RuO4 adsorbed on a full inhibitor layer of butanoic acid (bound by nPrCOOH + OH* → C4H7O2* + H2O; 3.4 per nm²), less one molecule per cell, on amorphous SiO2 with 4.1 OH per nm² (1.45 nm² cell) was studied in r²SCAN+rVV10 (remark: one patch of a glass that a learned potential made; the slab has a lower form), where its shortest distance from the molecule's Ru to the surface's O equals 3.00 Å, its precursor Ru height above the top non-hydrogen atom of the undisturbed layer equals -2.2 Å and its net charge of the adsorbed molecule by Bader charge analysis equals -0.05 e.